First-principles data

AsGa6InSb6 (#8), neutral vacant Sb site (VSb) (site 3 of 6), 42 atoms per supercell, pure elements as reference by WC (remark: doubtful: it includes the strain energy of another functional's geometry) -> defect formation energy 1.36 eV
Li3In2 (R-3m), (10-11) surface, 3.9 Å film by GGA-PBEsol -> density of states within about 0.2 eV of the Fermi energy 0.693 states/eV per atom
scandium niobium germanide ScNbGe (#129), (001) surface plane, t_film = 22.1 Å by HSE -> density of states within about 0.2 eV of the Fermi energy 0.730 states/eV per atom
tantalum tungsten germanide Ta2WGe6 (#21), (001) surface plane, t_film = 20.1 Å by SCAN+rVV10 -> density of states within about 0.2 eV of the Fermi energy 0.480 states/eV per atom
AlGeTe3, neutral vacant Al site (VAl) in a sheet, 40 atoms per supercell, pure elements as reference by LDA (remark: doubtful: it includes the strain energy of another functional's geometry) -> defect formation energy 3.65 eV
intermetallic Ru2CoNi3 (#156), (11-20) surface plane, t_film = 3.9 Å by GGA-PBEsol -> density of states within about 0.2 eV of the Fermi energy 1.590 states/eV per atom, spin polarization near the Fermi level -43.13 %, highest spin moment of any atom 1.816 Bohr magnetons
Br2CsF2Rb (#107), (100) surface plane, t_film = 8.3 Å by HISS -> CBM depth below vacuum 2.27 eV
WMoIrRh (Pmmm), neutral Ir vacancy, 32-atom cell by r²SCAN -> mean radial displacement of the defect's first coordination shell (positive outward) -0.025 Å, maximum host-atom displacement Δr_max 0.054 Å
intermetallic La2PtZn3Ga4 (#115), neutral interstitial Zn (Zn(i)), 30 atoms per supercell, pure elements as reference by r²SCAN -> defect formation energy 1.53 eV
manganese tungsten oxide MnWO4 (#63), neutral interstitial Mn (Mn(i)), 36 atoms/cell by RS-DDH (remark: not the ground state) -> computed energy gap between occupied and unoccupied states 1.553 eV, net spin magnetic moment per cell 33 Bohr magnetons, highest spin moment of any atom 4.396 Bohr magnetons
intermetallic CrMnFeGa (#216), neutral antisite Cr on the Mn sublattice (CrMn), 32 atoms/cell by GGA-PBEsol -> density of states within about 0.4 eV of the Fermi energy 1.000 states/eV per atom, spin polarization near the Fermi level -10.22 %, net spin magnetic moment per cell 0.885 Bohr magnetons, highest spin moment of any atom 0.283 Bohr magnetons
AsCs2Ga2OP (#8) by r²SCAN+D3(BJ) (remark: doubtful: it includes the strain energy of another functional's geometry) -> mixing enthalpy with respect to C2/m Cs2Ga2As2O and C2/m Cs2Ga2P2O 3.307 meV atom⁻¹
intermetallic PuRh3 (#221), (111) surface plane, t_film = 9.1 Å by HSE -> work function φ 3.89 eV
Ge2Se8SiSn (#3) by PET-OMat-S (machine-learned potential) -> incompressibility 14 GPa
zirconium nickel phosphide ZrNi4P2 (#136), neutral vacant Ni site (VNi), 28 atoms per supercell, pure elements as reference by PET-OMat-S (machine-learned potential) -> defect formation energy 1.11 eV
cubic double perovskite AlO6Sr2Ta, Au substitutional on Ta (AuTa), sublattice concentration 1/4 by GGA-PBEsol -> substitutional energy 11.63 eV